| compound | space group | system | method | remark | result | measured |
|---|---|---|---|---|---|---|
| HgCdSe2 | P3m1 | - | DFT (r2SCAN) | doubtful: the gap is so narrow that the bands may be crossed or inverted | calculated band gap 0.1 eV | - |
| fluorite CdF2 | Fm-3m | -2.25% uniaxial strain along [111] | G0W0+BSE | - | binding energy of the lowest direct exciton 0.703 eV; refractive index at 589 nm with excitons 1.627 | unstrained CdF2 (C1 (fluorite), Fm-3m): refractive index 1.56 (at 589 nm) |
| CsNaHgSe2 | No. 119 | - | DFT-PBEsol | - | volume 30 Å³ per atom | - |
| SrIr5 | No. 191 | - | DFT-PBEsol | - | resistivity times mean free path, ρλ (along c) 5.122 10⁻¹⁶ Ω m²; Poisson's ratio (Hill average) 0.343; longitudinal speed of sound in a polycrystal 4.458 km/s; transverse speed of sound in a polycrystal 2.180 km/s; elastic Debye temperature 280.8 K | - |